When Tl(BF4)F2 (space group Pnma) is calculated with r²SCAN+rVV10, the D_calc is 5.43 g/cm3, the ΔE vs. competing phases is 9 meV atom⁻¹ and the cohesive energy (E_coh) is 4.28 eV per atom.
When C15 Laves phase BaPd2 (space group Fd-3m, #227) is calculated with DFT (PBE), the D_calc is 8.82 g/cm3, the ΔE vs. competing phases is -154 meV atom⁻¹, the cohesive energy (E_coh) is 3.71 eV per atom and the density of states at the Fermi energy is 0.24 per eV per atom.
When orthorhombic NdRhCuGe2 (space group Cmme, #67) is calculated with DFT (r2SCAN), the D_calc is 8.50 g/cm3 and the density of states at the Fermi energy is 0.363 per eV per atom.
We ran DFT (r2SCAN) on BaHgF4 (space group R-3m) and found that its D_calc is 6.77 g/cm3, its ΔE vs. competing phases is 46 meV atom⁻¹ and its cohesive energy (E_coh) is 3.85 eV per atom.